Compound	Symmetry	System	Theory	Remark	Result
Ga2AlP3	Cc	+0.75% uniaxial strain along [001]	SevenNet-0 (machine-learned potential)	-	volume 20.9 Å³ per atom
CoCuAl	Pm, No. 6	-	SevenNet-l3i5 (machine-learned potential)	without LO-TO splitting	top optical phonon 416 cm⁻¹
TaSi₂CGe₂	P3m1, No. 156	biaxially strained by -3% in the (0001) plane	MACE-MPA-0 (machine-learned potential)	-	energy relative to the unstrained cell 9.556 meV/atom; mean in-plane stress, positive in tension -2.785 GPa
Hg6S2Se3Te	P3m1	+1% biaxial strain in the (0001) plane	PET-OMAD-S+D3(BJ) (machine-learned potential)	-	volume 27.8 Å³ per atom
Al2SeS	R3m	-	PBE+D3(BJ)	without LO-TO splitting	top optical phonon 477 cm⁻¹
TaNb₃As₂Sb₂	Cm, No. 8	-	PBE	-	volume 19.6 Å³ per atom
CoPSe₃	R3̄, No. 148	-	rev-vdW-DF2	-	energy of formation -0.19 eV per atom
Sr₂IrSnO₆	P4/mmm, No. 123	-	PBE	-	net moment 0.04 μB per atom
Ga3P2As	Imm2	-	MACE-MPA-0 (machine-learned potential)	-	volume 21.7 Å³ per atom
Hf₂ZrTiO₈	I4̄2m, No. 121	-2% [110] uniaxial strain	r²SCAN	-	hole mass (harmonic mean over directions) 1.709 m_e; energy relative to the unstrained cell -0.656 meV/atom; uniaxial stress, positive in tension 0.246 GPa
Al₂O₂Te	I4/mmm, No. 139	-	PBE	-	volume 14.3 Å³ per atom
PdNiGaAg	Cm, No. 8	-	SevenNet-l3i5 (machine-learned potential)	-	lowest optical phonon at the zone centre (negative if imaginary) 54.45 cm⁻¹
Sr₂CdWO₆	Pmmn, No. 59	-	PBEsol	-	energy of formation -2.39 eV per atom
nickel oxide	-	isolated sheet, under an in-plane biaxial strain of -2%	PBE	-	mean distance to the nearest neighbour 1.877 Å; height between the outermost atoms 0.000 Å; shortest distance from O to its first shell of neighbours 1.877 Å; longest distance from O to its first shell of neighbours 1.877 Å
LuYOsMg	F4̄3m, No. 216	-	r²SCAN	-	density of states within about 0.2 eV of the Fermi level 0.576 states/eV per atom; mean Fermi velocity 4.652 10⁵ m/s
LaBiAl2O6	I-42m	-	AM05	-	theoretical smallest direct gap 2.508 eV
NiPd₂Zn	P4/mmm, No. 123	lattice parameters set to NiCu₂Zn values	revPBE	-	density of states within about 0.2 eV of the Fermi level 0.836 states/eV per atom; mean Fermi velocity 3.432 10⁵ m/s; spin polarisation near the Fermi level -30.79 %; largest spin moment on one atom 0.519 μB
LaNi₂Sn₂	I4/mmm, No. 139	-	r²SCAN	-	volume 20.8 Å³ per atom
LaCo₄Ni₃O₁₂	Im3̄, No. 204	-	r²SCAN	-	largest spin moment on one atom 1.650 μB
Hf5Si3	P63/mcm	-	PET-OMAD-S (machine-learned potential)	-	volume 18.0 Å³ per atom
MnP-type FeP	Pnma	-1% biaxial strain in the (010) plane	PBE	doubtful	density of states within about 0.2 eV of the Fermi level 0.283 states/eV per atom; energy relative to the unstrained cell 3.171 meV/atom
InSbSe₂Te	R3m, No. 160	-	PBE+D3(BJ)	-	density 6.326 g/cm³; mean distance to the nearest neighbour 2.822 Å; lattice constant a 4.111 Å; lattice constant c 28.09 Å; mean distance from the In site to its 6 nearest neighbours 2.900 Å
NbWMo₂Se₈	P3m1, No. 156	P = 4 GPa	PBE+D3(BJ)	-	volume 18.8 Å³ per atom
ZrCr2MoN4	P3m1	-	rSCAN	not the ground state; doubtful: it includes the strain energy of another functional's geometry	energy of formation -0.81 eV per atom